Computed values

orthorhombic OsRuReB6 (Ama2) by HSE -> formation energy per atom -0.40 eV per atom
Re5Al3 (P4/mmm) by r²SCAN -> formation energy per atom -0.21 eV per atom
orthorhombic BeNaB4 (Cmcm) by rev-vdW-DF2 -> formation energy per atom 0.10 eV per atom
tetragonal BeNa2Si5 (I-42d) by r²SCAN -> formation energy per atom 0.04 eV per atom